Simulation summary

| compound | case | theory | remark | E_vac − E_CBM [eV] |
|---|---|---|---|---|
| tin(IV) sulfide | 2D sheet | HSE06 | - | 5.02 |
| zinc(II) oxide | 2D sheet, +1.5% biaxial strain in its plane | HSE06@PBE | - | 3.31 |
| W3S4Se2 | sheet, +1.5% biaxial strain in its plane | HSE06 | doubtful | 3.52 |
| BiAsSe2Te | 2D sheet | r2SCAN | doubtful | 4.95 |
| ZnGeI4 | 2D sheet | HSE06 | - | 3.60 |
| ordered In0.5Ga0.5S0.25Se0.75 | 2D sheet, +1.5% biaxial strain in its plane | PBE | doubtful | 4.33 |
| CdTeMoO6 | 2D sheet, +1.5% biaxial strain in its plane | HSE06@PBE | - | 4.03 |
| vanadium diselenide | 2D sheet | PBE | - | 5.32 |
| ordered GaTe0.5Se0.5 | 2D sheet, -1% uniaxial strain along a shortest lattice vector | r2SCAN | doubtful | 4.17 |
| tin(IV) selenide | 2D sheet, +2.4% uniaxial strain in its plane, at right angles to a shortest lattice vector, other dimensions held | WC | - | 5.35 |
| ordered W0.5Mo0.5Se2 | 2D sheet | PW91 | - | 4.99 |
| GeC | sheet | PBEsol | - | 2.83 |
| ZrSSe | sheet | HSE06@PBE | - | 4.86 |
| BiSbTe3 | 2D sheet, -0.75% uniaxial strain in its plane, at right angles to a shortest lattice vector | LDA | - | 3.82 |
| PtSSe | 2D sheet, -3% biaxial strain in its plane | LDA | - | 4.56 |
| ordered GeS1.5Se0.5 | 2D sheet | PBE | doubtful | 5.66 |
| ordered ZrSe1.5S1.5 | 2D sheet, +1% biaxial strain in its plane | PBE | doubtful | 4.68 |
| CdBiO2Cl | sheet | HSE06@PBE | - | 3.40 |
| Sn2SeS | sheet, on the lattice of Ge2SeS | PBE | - | 2.98 |
| sodium tetrachlorobismuthate | 2D sheet | PW91 | - | 4.83 |
| ordered In0.375Ga0.625Se | 2D sheet, -2% biaxial strain in its plane | PBE | doubtful | 3.96 |
| PtTe2 | sheet | MS2 | - | 4.07 |
| HSnPO3 | sheet | HSEsol | - | 1.70 |
| Bi2BrICl4 | sheet, +0.5% biaxial strain in its plane | PBEsol | doubtful | 4.29 |